DFT results

formula; space group; method; remark; result
MgZn3Sb3; R-3; r2SCAN meta-GGA; -; "abs. cross section per particle volume (small sphere in water, 400–700 nm) 8.0 μm²/μm³; abs. cross section per particle volume (small sphere in water, 700–1350 nm) 7.6 μm²/μm³"
Ti2PdAu; P4/mmm; r2SCAN meta-GGA; metallic, and in good metals electrons carry most of the heat; "K/G 2.64; speed of longitudinal sound waves 4.77 km s⁻¹; transverse sound velocity 2.39 km s⁻¹; average sound speed v_avg 2.68 km s⁻¹; characteristic Debye temperature Θ 317 K; κph,min 0.83 W/mK"
LiCaIrH6; F-43m; r2SCAN meta-GGA; -; calculated smallest same-k valence-to-conduction gap with SOC 3.64 eV
BaAu3Sn; P4/nmm; r2SCAN meta-GGA; -; D(EF) 0.47 per eV per atom
Co2CrGa; P4/mmm; r2SCAN meta-GGA; -; "L* value 79; a* coordinate in CIELAB color space -2; b* -2; CIELAB chroma C* 3"
LiVO2; C2/m; r²SCAN+U; -; largest local spin moment inside an integration sphere 1.48 μB
La3Ga3Al; C2/m; r2SCAN meta-GGA; -; V/N 26.1 Å³/atom
Pb2MgBr6; C2/m; r²SCAN+rVV10; -; "energy above the convex hull 27 meV/atom; cohesive energy per atom 3.13 eV/atom; ρ 5.70 g/cm³; E_form (SOC) -1.183 eV/atom"